First-principles data

aqueous etch step in which H3PO4 breaks the Si-N bond of SiF2-NH in silicon nitride modeled as the ring cluster SiF2NH(SiH2NH), 3 further explicit waters, etchant at 1 mol/L, associative path by r²SCAN-D4/SMD//B3LYP-D4 (remark: this method missed its lab check) => free energy ΔG at 25 °C of transition state 4 (formation of the Si-O bond) relative to the free reactants -29.6 kJ mol⁻¹, relative Gibbs energy of intermediate 4 (adduct, 25 °C, separated reactants taken as zero) -102.5 kJ mol⁻¹, Gibbs free energy of the fifth transition state (Si–N bond cleavage) relative to the separated reactants at 25 °C -89.9 kJ mol⁻¹, G(product complex) − G(separated reactants) at 25 °C -100.4 kJ mol⁻¹
neutral aqueous hydrolysis of SiF3–OSi(OH)3 (a cluster mimicking SiO2) at the Si–O bond, 6 further explicit waters, in pure water, associative path by ωB97M-V/SMD//B3LYP-D4 (remark: this method missed its lab check; the vibrations don't confirm a saddle) => G_rel of the 4th TS (Si–O bond-breaking step, 25 °C, separated reactants as reference) 16.4 kJ mol⁻¹